Simulation summary

DFT-r2SCAN run on Nb2Ru6B (space group Fm-3m), (111) surface, 13.6 Å film finished: ⟨d_NN⟩ = 2.183 Å, geometric slab thickness excluding atomic radii = 11.34 Å, smallest interatomic separation = 2.019 Å
DFT-PBEsol run on (110) AgAsO₃ surface (space group C2/m), slab thickness = 4.1 Å finished: ⟨d_NN⟩ = 1.787 Å, geometric slab thickness excluding atomic radii = 3.141 Å, smallest interatomic separation = 1.664 Å
DFT-PBEsol run on indium telluride In₂Te, film, in (110) orientation,, about 12 Å thick, with gold in place of the outermost indium finished: ⟨d_NN⟩ = 2.858 Å, thickness between the outermost atoms = 10.68 Å, distance from a substituent to the closest unsubstituted atom of the slab = 2.653 Å
DFT-PBEsol run on FeCo₈ intermetallic (space group I4/mmm), (100) face, slab thickness = 14.8 Å finished: ⟨d_NN⟩ = 2.395 Å, geometric slab thickness excluding atomic radii = 13.31 Å, smallest interatomic separation = 2.329 Å
DFT-r2SCAN run on WPd₅Cu₄ intermetallic (space group P4/mmm), (110) face, slab thickness = 7.9 Å finished: ⟨d_NN⟩ = 2.575 Å, geometric slab thickness excluding atomic radii = 6.061 Å, smallest interatomic separation = 2.547 Å
HSE06+D3 run on Mg₂SeI₂ (space group R-3m), freestanding sheet, layer count 3 finished: ⟨d_NN⟩ = 2.816 Å, thickness between the outermost atoms = 27.06 Å, avg. interlayer spacing = 10.28 Å
DFT-r2SCAN run on (100) Ba₄As₂O surface (space group I4mm), slab thickness = 12.6 Å finished: ⟨d_NN⟩ = 2.854 Å, geometric slab thickness excluding atomic radii = 10.80 Å, smallest interatomic separation = 2.569 Å
DFT-PBEsol run on Zr₂MoCu intermetallic, film, in (110) orientation,, about 7 Å thick, with nickel in place of the outermost copper finished: ⟨d_NN⟩ = 2.722 Å, thickness between the outermost atoms = 4.650 Å, distance from a substituent to the closest unsubstituted atom of the slab = 2.612 Å